Simulation summary

We ran r2SCAN+rVV10 on the reaction HfCl4 → HfCl3* + Cl* on H/Co(0001) (θ = 1 ML, fcc hollows) (0.84 nm² of surface per supercell) and found that its Hf-Cl distance at the transition state (a bond that the reaction breaks) is 3.28 Å, its lower bound on the transition state's imaginary frequency is 25 cm-1 and its zero-point correction to the transition-state energy (relative to the separated reactants) is 0.02 eV.

When the etch step *Hf + *OH + HCl(g) + H2O(g) → *Hf-Cl + H2O(g) + H2O(g) (HCl turning OH into H2O, with H2O as the proton's relay) on aminated monoclinic-phase HfO$_2$(001) whose surface holds 3.8 bridging NH$_2$ and 3.8 bridging OH per nm² (periodic surface cell, 1.06 nm² in area) is calculated with r2SCAN+rVV10 (remark: the surface is metastable, as it has a lower form), the Hf-Cl distance at the transition state (a bond that the reaction forms) is 3.05 Å, the O-H distance at the transition state (a bond that the reaction forms, shorter of two) is 1.26 Å, the O-H distance at the transition state (a bond that the reaction forms, longer of two) is 1.56 Å, the Cl-H distance at the transition state (a bond that the reaction breaks) is 1.50 Å, the O-H distance at the transition state (a bond that the reaction breaks) is 1.03 Å and the O-Hf distance at the transition state (a bond that the reaction breaks, shorter of two) is 2.22 Å.